First-principles data

orthorhombic ZrNbP (Pnma) (r2SCAN-relaxed structure, b < a < c) was studied in LAK + Boltzmann transport with a constant mean free path (remark: the same calculation in r2SCAN missed its lab check), where its Hall carrier density at 295 K from the absolute value of the average Hall coefficient equals 1.53 ×10²² cm⁻³ and its μH(295 K) per nm of mean free path equals 2.03 cm²/(V s).
Within PBE0-D3(BJ)//ωB97X-D3(BJ), the gas-phase dissociative electron attachment e⁻ + InMe3(thf) → InMe2(thf) + CH3⁻ (thf: tetrahydrofuran) (remark: not checked against measurements) is found to have a 0 K thermochemical limit for the reaction of 2.80 eV.
Within RPBE//r²SCAN+rVV10, the reaction H* + H* → H2(g) (recombinative desorption) with one atom from each of two neighbouring top atoms that aren't dimerised (GeH-H and SnH-H) on H-covered Ge(001)-2×1 (2.56 nm² cell) (remark: r2SCAN+rVV10 missed its lab check on barriers; a lower path may exist) is found to have an Ea of 1.35 eV and a backward barrier from the adsorbed products of 1.83 eV.
Within r²SCAN ΔSCF, the metal atom (of those within 4 Å) whose 1s level changes most at an O vacancy (charge +2) in amorphous In-Ga mixed oxide with a molar In-to-Ga ratio of 1:1 (remark: not checked against measurements; a learned potential made the glass; without the cell's charged background, about 0.2 eV higher per unit of positive charge; some sites include a lasting rearrangement of the glass) is found to have a mean In 3d core-level binding-energy shift over the 4 sites bonded to 5 O (relative to the In mean in the defect-free film) of 0.32 eV and a mean In 3d core-level binding-energy shift over the 4 sites bonded to 6 O (relative to the In mean in the defect-free film) of -0.18 eV.
one Pd atom on free-standing monolayer 1H-MoS2 with Nb in place of one Mo (where it lands) was studied in r²SCAN+rVV10 (remark: this method missed its lab check), where its magnitude of z relative to the sheet midplane equals 2.84 Å.
Within r²SCAN+rVV10, the etch step *HfF4 + HF(g) → *HfF4-F + H (on 1 O) (HF splitting its H-F bond) on a-HfO₂ surface, F surface density 6.7 nm⁻² (site with one Hf atom initially bonded to three O (1.96, 2.03, 2.03 Å) and four F (2.16, 2.18, 2.25, 2.43 Å), 1.19 nm² surface cell) (remark: one patch of a glass that a learned potential made; one site of one small amorphous model; other bonds change too; the product isn't quite the equation's; the surface is metastable, as it has a lower form) is found to have a change in zero-point energy from the separated reactants to the product of 0.12 eV.
wurtzite AlN containing 33.3 at.% gadolinium relative to total cations ((0001) thin film under +3% biaxial strain, one quasirandom Al₃₂Gd₁₆N₄₈ supercell) was studied in r²SCAN+rVV10 (remark: not checked against measurements), where its lattice constant a equals 3.450 Å and its cell length c equals 5.083 Å.
Within RPBE//r²SCAN+rVV10, the reaction F(g) → F(surface) on F-covered Ir(111) at a coverage of 23.6 F atoms/nm², starting from the clean surface (0.76 nm² supercell) (remark: r2SCAN+rVV10 missed its lab check; a rebuilt layer, which a real surface needn't reach) is found to have an average ΔE of reaction over the coverage range from zero to the present coverage of -2.81 eV.
Within rev-vdW-DF2, the reaction SiHOCH(CH3)2* → SiOCH(CH3)2* + H* on Si-terminated C49-TiSi2(021) (axes a < c < b) is found to have a length of the breaking Si-H bond in the transition state of 2.17 Å, an imaginary frequency of the transition state (magnitude, rigid slab) of 629 cm-1, a net Bader charge on the adsorbate in the activated complex of -0.38 e and a ZPE difference between transition state and initial state of -0.08 eV.
Within transition-state theory on ωB97M-V//r²SCAN+rVV10, (2,4-dimethylpentadienyl)(ethylcyclopentadienyl)ruthenium adsorbed on a full inhibitor layer of bis(dimethylamino)dimethylsilane (bound by SiMe2(NMe2)2 + H* → SiC4H12N* + C2H7N; 2.1 per nm²) on a-SiO₂ with a surface OH coverage of 4.1 per nm² (at a gas pressure of 10 Pa, in a 1.45 nm² simulation cell) (remark: not checked against measurements; one patch of a glass that a learned potential made; the slab has a lower form; with estimated vibrations) is found to have a log10(θ) at adsorption-desorption equilibrium for the intact molecule, 250 °C, reactions ignored of -6.9.
Within HSE06 ΔSCF on r²SCAN geometries, a Ga atom (with a share of the trapped electrons; neighbours O at 1.86, 1.88 and 1.89 Å; nearest metal Ga at 2.56 Å; 1.65 Å from the defect) at an O vacancy (charge 0; the missing O was bonded to 4 Ga; nearest metals Ga at 1.3 Å, Ga at 1.6 Å, Ga at 2.3 Å, Ga at 2.3 Å and Ga at 3.4 Å) in amorphous In-Ga mixed oxide with a molar In-to-Ga ratio of 1:5 (remark: not checked against measurements; a learned potential made the glass) is found to have a Ga 2p XPS binding energy shift vs. the mean over Ga atoms in the defect-free film of -0.52 eV.
gaseous MoHBr3 was studied in ωB97M-V//PBE0-D3(BJ), where its electronic ground-state spin multiplicity equals 3.